Calculated properties

zinc-blende GaAs (space group F-43m), Zr on Ga's site, charge 0, spin 1/2, about D2 symmetry, nucleus: As with 4 Ga at 2.44 to 2.45 Å, 6.22 Å from the atom with the most spin, mean of 4 alike; HSE06 hybrid DFT; ⁷⁵As nuclear quadrupole coupling constant: -6.01 MHz; quadrupolar asymmetry parameter ηQ: 0.11; spin density integrated over the atom's Voronoi cell: 0.003 electrons; site-projected net spin of p character (PAW sphere): 0.001 electrons
gallium nitride, (Fe(Ga) + As(N)) complex, charge 0, spin 5/2, about C3v symmetry, nucleus: As with 3 Ga at 2.27 Å and 1 Fe at 2.30 Å, part of the defect, 2.3 Å from the atom with the most spin; DD-PBE0 on HSE06 geometries; ⁷⁵As nuclear quadrupole coupling constant: 13.6 MHz; spin density integrated over the atom's Voronoi cell: 0.185 electrons
rutile germania (space group P42/mnm), (H(i) + As(Ge)) complex, charge +1, spin 1/2, about C1 symmetry, nucleus: As with 6 O at 1.80 to 2.21 Å, part of the defect and with the most spin; HSE06 hybrid DFT (remark: this charge is never the stable one); ⁷⁵As nuclear quadrupole coupling constant: -49.2 MHz; quadrupolar asymmetry parameter ηQ: 0.49; spin density integrated over the atom's Voronoi cell: 0.318 electrons; spin-up minus spin-down s occupation in the atom's PAW sphere: 0.300 electrons; site-projected net spin of p character (PAW sphere): 0.030 electrons; integrated d spin density inside the atomic PAW sphere: -0.002 electrons
4H-silicon carbide, (F(C) + As(Si)) complex, 4H polytype, charge +1, spin 1/2, on the hexagonal site of Si and the quasi-cubic site of C, about C1 symmetry, nucleus: As with 3 C at 1.96 to 2.00 Å, part of the defect, 3.16 Å from the atom with the most spin; DD-PBE0 on HSE06 geometries; ⁷⁵As nuclear quadrupole coupling constant: -165 MHz; spin density integrated over the atom's Voronoi cell: 0.069 electrons